Simulation summary

According to HSE06+D3(BJ), a neutral S-on-Te antisite (site 2 of 3) in Sn4S5Te3 [Pm] (24-atom cell, from the pure elements) (remark: doubtful: it includes the strain energy of another functional's geometry) has a formation energy E_f of -0.67 eV.
According to PBEsol, neutral interstitial Y (Y_i) in orthorhombic Zn2Ni3Y [Cmmm] (36-atom host supercell, chemical potentials taken from the elemental phases) has a formation energy E_f of 3.38 eV.
According to LAK, a neutral Zn vacancy (V_Zn) in monoclinic ZnCd2MgO4 [P2/m] (32-atom host supercell, chemical potentials taken from the elemental phases) (remark: doubtful: it includes the strain energy of another functional's geometry) has a formation energy E_f of 5.11 eV.
At the r2SCAN level, neutral antisite Mg on the Au sublattice (Mg_Au) (site 3 of 3) in tetragonal Au4MgBa2Ge3 [P-4m2] (30-atom host supercell, chemical potentials taken from the elemental phases) shows a formation energy E_f of 1.37 eV.
According to rVV10, a neutral Se vacancy (V_Se) (site 3 of 3) in monoclinic HfSeTe [Cm] (27-atom host supercell, chemical potentials taken from the elemental phases) has a formation energy E_f of 3.52 eV.
At the r2SCAN level, a neutral Y vacancy in Y6VO12 [R-3] (38-atom cell, from the pure elements) (remark: doubtful) shows a formation energy E_f of 13.42 eV.
At the PBEsol level, a neutral Au vacancy (V_Au) in L21 InAu2Zr (32-atom host supercell, chemical potentials taken from the elemental phases) shows a formation energy E_f of 0.86 eV.
According to HSE06, a neutral W vacancy (V_W) (site 1 of 3) in orthorhombic Mo2W5Ta [Pbam] (32-atom host supercell, chemical potentials taken from the elemental phases) (remark: doubtful: it includes the strain energy of another functional's geometry) has a formation energy E_f of 4.91 eV.
At the MACE-MPA-0 (machine-learned potential) level, a neutral Sb-on-Sc antisite (11-fold site) in Sc6IrSb2 [P31m] (27-atom cell, from the pure elements) shows a formation energy E_f of 0.76 eV.
According to r2SCAN+SOC, a neutral In vacancy in In2Se [P63/mmc] (24-atom cell, In-rich) has a formation energy E_f of -0.19 eV.
At the r2SCAN+D3(BJ)-ATM level, a neutral Zn vacancy (V_Zn) (site 1 of 3) in monoclinic ordered Cd0.5Zn0.5Se [C2] (36-atom host supercell, chemical potentials taken from the elemental phases) (remark: doubtful: it includes the strain energy of another functional's geometry) shows a formation energy E_f of 3.76 eV.
According to PET-MAD-S 1.6 (machine-learned potential), a neutral C vacancy (V_C) in trigonal Si3C [P-3m1] (supercell of 32 atoms, under silicon-rich conditions) has a formation energy E_f of 1.17 eV.